Calculated properties

PBE0 gives AlBN2 (space group R3m) a theoretical largest energy gap near the Fermi level of 5.186 eV and a theoretical occupied-unoccupied gap of 5.186 eV.

PBEsol predicts that a (110)-oriented surface of Al2CuNi (space group P4/mmm) (6.2-Å-thick slab) has a near-Fermi-level density of states (DOS, window half-width ≈ 0.2 eV) of 0.413 states/eV per atom.

r2SCAN gives a (110)-oriented surface of SnSiO4 (space group C222_1) (15.4-Å-thick slab) a surface energy γ of 0.61 J m-2.

PET-MAD-S 1.6 (machine-learned potential) gives a sheet of PbSb2Te4 (space group R-3m) (1-layer slab) (remark: doubtful: it includes the strain energy of another functional's geometry) a formation energy of -0.23 eV/atom.